With optB88-vdW//rev-vdW-DF2, we obtain for CO adsorbed on Si-terminated tetragonal WSi2(112) precovered with 14.5 Si per nm² (1.24 nm² cell) (remark: the same calculation in rev-vdW-DF2 missed its lab check on clean surfaces; the surface itself rearranges; the search may have missed a lower arrangement of the layer) a binding energy to the surface (negative if bound) of -1.18 eV and a shift in adsorption energy vs. the clean surface (positive if weaker) of -0.35 eV.
Calculations on O3 adsorbed on β-Si3N4(0001) carrying 6.0 Cl atoms and 6.0 NH groups per square nanometre (coverage 0.67 per nm², intact) with rev-vdW-DF2//r²SCAN+rVV10 (remark: not checked against measurements; at best metastable, as a reacted form is lower in r2SCAN+rVV10) yield a ΔE_ads (negative means binding) of -0.16 eV.